DFT results

BaIn6 (space group Cmcm) by DFT (r2SCAN) -> imaginary part of the interband dielectric function at 3 eV 13, imaginary part of the interband dielectric function at 5 eV 3.3
Mn2Co2NiRhGa2 (space group P-4m2) by DFT (r2SCAN) -> imaginary part of the interband dielectric function at 0.5 eV 41, imaginary part of the interband dielectric function at 0.75 eV 24, imaginary part of the interband dielectric function at 1 eV 19, imaginary part of the interband dielectric function at 1.25 eV 16, imaginary part of the interband dielectric function at 1.5 eV 15, imaginary part of the interband dielectric function at 2 eV 23
trigonal Sc₃Cu₈Ag (space group P3m1, no. 156) by DFT (r2SCAN) -> imaginary part of the interband dielectric function at 0.5 eV 112, imaginary part of the interband dielectric function at 0.75 eV 66, imaginary part of the interband dielectric function at 1 eV 38, imaginary part of the interband dielectric function at 1.25 eV 25, imaginary part of the interband dielectric function at 1.5 eV 19, imaginary part of the interband dielectric function at 2 eV 15
YCrMnSi2 (space group I-4m2) by DFT (r2SCAN) -> imaginary part of the interband dielectric function at 0.5 eV 11, imaginary part of the interband dielectric function at 0.75 eV 17, imaginary part of the interband dielectric function at 1 eV 24, imaginary part of the interband dielectric function at 1.25 eV 18, imaginary part of the interband dielectric function at 1.5 eV 17, imaginary part of the interband dielectric function at 2 eV 20